Formula  System  Functional  Remark  Interatomic distance from Al averaged over its first nearest neighbors (1NN) [Å]  Shift of Al away from its nominal lattice site [Å]  Mean nearest-neighbour distance at the substitution site in the pristine host [Å]
ZnTe (F-43m) with Al on 1.56% of the Zn sites (2.8×10²⁰ cm⁻³)  periodic array of neutral dopants, at the undoped r2SCAN+rVV10 lattice, site symmetry -43m  r2SCAN  not checked against measurements  2.643  0.00  2.633